Mo-Cu-Ru-Ni compound MoCu<sub>2</sub>Ru<sub>2</sub>Ni<sub>3</sub> [No. 25] by r²SCAN => v<sub>t</sub> (polycrystal) 2.664 km/s, elastic-constant Debye temperature T<sub>D</sub> 387.0 K
MnPdO4 [C2/m] by HSE06 (remark: not the ground state) => total magnetic moment per atom 0.5 μB/atom
tungsten molybdenum oxide W<sub>4</sub>MoO<sub>12</sub> [No. 139], neutral interstitial oxygen, 34-atom cell by HSE06 => average DOS within approximately ±0.4 eV of the Fermi level 0.196 states/eV per atom, electron spin polarization in an energy window around E<sub>F</sub> -21.43 %, max. atomic spin moment m<sub>s</sub> 1.220 Bohr magnetons
Zr-Pd-Au compound ZrPd<sub>2</sub>Au [No. 139], (100) face, 6.0 Å film by SCAN+rVV10 => calculated energy band gap 0.0 eV
Pb<sub>7</sub>S<sub>2</sub>Se<sub>2</sub>Te<sub>3</sub> [No. 2], (100) face, 8.9 Å film by GGA-PBEsol => EA 4.2 eV
ZrPdAg [I4mm] by r²SCAN => average DOS within approximately ±0.2 eV of the Fermi level 0.427 states/eV per atom, average Fermi velocity 4.893 10⁵ m/s
cubic ZnS, titanium-for-zinc substitution, 1 in 16 by GGA-PBEsol => total magnetic moment per cell 1.991 Bohr magnetons, max. atomic spin moment m<sub>s</sub> 1.208 Bohr magnetons
Cd6TeSe5 [P1] by LDA (remark: doubtful: it includes the strain energy of another functional's geometry) => ΔE<sub>mix</sub> vs. P3121 CdTe and P3121 CdSe 7.958 meV atom⁻¹
Rh-Ni-Cu-Zn compound RhNiCuZn [No. 216] by HSE06 (remark: doubtful: it includes the strain energy of another functional's geometry) => ΔE<sub>f</sub> -0.1 eV per atom
MgAgSn [F-43m], (110) surface, 9.1 Å film by HSE06 => average DOS within approximately ±0.2 eV of the Fermi level 0.497 states/eV per atom
SrMgLaIn [P4mm], (110) surface, 5.6 Å film by GGA-PBEsol => surface energy γ 0.7 J/m^2
Cu3Au-type Pt<sub>3</sub>Cr, rhenium-for-chromium substitution, 1 in 8 by OFR2 => average DOS within approximately ±0.4 eV of the Fermi level 1.054 states/eV per atom, electron spin polarization in an energy window around E<sub>F</sub> 50.95 %, total magnetic moment per cell 21.66 Bohr magnetons, max. atomic spin moment m<sub>s</sub> 3.126 Bohr magnetons
Zr-Ru-Ir-Al compound ZrRuIrAl [No. 216], (110) face, 6.6 Å film by SG4 => surface energy γ 2.5 J/m^2
ZrAgZnSn [Pmmm], Sc substituting for Zr, 1 in 8 by r²SCAN => average DOS within approximately ±0.4 eV of the Fermi level 0.340 states/eV per atom
WMo<sub>3</sub>Si<sub>4</sub>Ge<sub>4</sub> [No. 71] by PET-OMat-S (machine-learned potential) => volume 14 Å3/atom
Ca-Zn-Al compound CaZnAl [No. 44], (100) face, 4.5 Å film by r²SCAN => WF 3.4 eV
ScFeAl2 [P4/mmm] by HSE06 => total magnetic moment per atom 0.8 μB/atom
barium silver antimonide BaAg<sub>4</sub>Sb<sub>2</sub> [No. 136], (001) face, 11.2 Å film by GGA-PBEsol => WF 4.0 eV
Pt-Ni-Cu-Al compound PtNiCu<sub>2</sub>Al<sub>6</sub> [No. 156], silicon-for-aluminum substitution (site 6 of 6), 1 in 24 by r²SCAN+rVV10+SOC (remark: doubtful: it includes the strain energy of another functional's geometry) => substitution energy E<sub>sub</sub> 0.9 eV
Sr<sub>2</sub>OPo [No. 129], (100) face, 9.6 Å film by r²SCAN+D3(BJ) => EA 2.0 eV
Li<sub>3</sub>NaH<sub>4</sub>Se<sub>4</sub> [No. 3] by GGA-PBEsol => mean clamped-ion dielectric constant 3.538, mean long-wavelength refractive index 1.881
Sc5Si3 [P63/mcm], Ni substituting for Si, 1 in 12 by HISS => average DOS within approximately ±0.4 eV of the Fermi level 0.457 states/eV per atom
MoW<sub>2</sub>S<sub>4</sub>Te<sub>2</sub>, neutral molybdenum on the tellurium site (next to 1 Mo and 2 W) in a sheet, 27-atom cell by HSE06 (remark: doubtful) => EA 3.2 eV
Co2GeSi [R3], Sb substituting for Ge (site 2 of 2), 1 in 8 by MACE-MPA-0 (machine-learned potential) => substitution energy E<sub>sub</sub> 1.2 eV
Sr-Pt-Ga compound SrPt<sub>3</sub>Ga<sub>2</sub> [No. 191], neutral strontium on the gallium site, 36-atom cell by r²SCAN+SOC => average DOS within approximately ±0.4 eV of the Fermi level 0.296 states/eV per atom
lithium barium tantalum nitride Li<sub>3</sub>Ba<sub>2</sub>TaN<sub>4</sub> [No. 15], (001) face, 4.8 Å film by GGA-PBEsol => E<sub>vac</sub> − E<sub>VBM</sub> 2.5 eV
barium magnesium iron hydride BaMg<sub>2</sub>FeH<sub>8</sub> [No. 164], (10-10) face, 3.9 Å film by MS2 (remark: doubtful: it includes the strain energy of another functional's geometry) => surface energy γ 0.5 J/m^2
HfPd2Au6 [C2/m], (001) surface, 12.3 Å film by TM (remark: doubtful: it includes the strain energy of another functional's geometry) => surface energy γ 1.5 J/m^2
zinc tungsten oxide ZnWO<sub>4</sub>, slab model of the (001) surface, about 8 Å thick ({101} on the underlying tetragonal axes), with S for the outermost O by GAM => EA 5.4 eV
Mg-Ag-Cu compound MgAg<sub>2</sub>Cu [No. 139], (100) face, 8.0 Å film by HSE06 => average DOS within approximately ±0.2 eV of the Fermi level 0.285 states/eV per atom
Mg-Rh-Pt compound MgRh<sub>2</sub>Pt [No. 123], ruthenium-for-rhodium substitution, 1 in 16 by r²SCAN => length of lattice vector a 3.857 angstrom, unit cell dimension c 3.903 angstrom, ⟨d<sub>NN</sub>⟩ (dopant site, 12-fold coordination) 2.735 angstrom, per-atom volume change ΔV/V<sub>0</sub> 0.017 %
lithium barium phosphide LiBaP [No. 194], (11-20) face, 4.5 Å film by HSE06 => EA 1.5 eV